Computed values

m-hafnia, Ni substituting for Hf, μ$_{tot}$(q = +2) = 2 μB, μ$_{tot}$(q = +1) = 1 μB; HISS (remark: the same atoms are lower as another defect; the host also self-traps holes; such barriers missed their lab check, and real ones can be far lower); classical capture barrier from the configuration-coordinate curves (hole capture at charge +1) 0.05 eV; Marcus capture barrier (hole capture at charge +1) 0.05 eV